{"formula": "BiP3Se2Te4", "sg": "Imm2", "xc": "DFT (r2SCAN)", "electronic DOS in a window of about ±0.2 eV centered on the Fermi energy [states/eV per atom]": 0.510}
{"formula": "titanium niobium nitride TiNbN2", "sg": "P4/mmm, No. 123", "case": "-2.4% (001) biaxial strain", "xc": "optB86b-vdW", "electronic DOS in a window of about ±0.2 eV centered on the Fermi energy [states/eV per atom]": 0.447, "mean carrier speed at the Fermi energy [10⁵ m/s]": 7.738, "elastic strain energy [meV/atom]": 28.28, "average of the two in-plane principal stresses (tension taken as positive) [GPa]": -19.55}
{"formula": "CLi6S", "sg": "P-6m2, No. 187", "xc": "DFT (r2SCAN)", "electronic DOS in a window of about ±0.2 eV centered on the Fermi energy [states/eV per atom]": 0.091}
{"formula": "tantalum niobium selenide Ta3NbSe8", "case": "sheet", "xc": "DFT-LDA", "electronic DOS in a window of about ±0.2 eV centered on the Fermi energy [states/eV per atom]": 0.409}